transition-state theory on optB88-vdW//r2SCAN+rVV10 gives the reaction CH3S* + H2O → MeSH + OH* at a full inhibitor layer of methanethiol (bound by MeSH → CH3S* + ½ H2; 6.3 per nm²) on bare Ru(0001) (1.57 nm² cell, gas at 10 Pa) (remark: r2SCAN+rVV10 missed its lab check on layers' densities and losses) a Arrhenius activation energy of desorption of the gaseous product (250 °C) of 0.93 eV and a log10 of the rate constant of desorption of the gaseous product in s⁻¹ (250 °C) of 8.4. optB88-vdW//r2SCAN+rVV10 gives bis(hexafluoroacetylacetonato)copper adsorbed on amorphous Si3N4 with 4.3 NH2 and 4.3 NH per nm² (2.33 nm² cell) (remark: not checked against measurements; a lower, reacted state exists; one patch of a glass that a learned potential made; the slab has a lower form) a molecular adsorption energy (negative if bound) of -1.86 eV.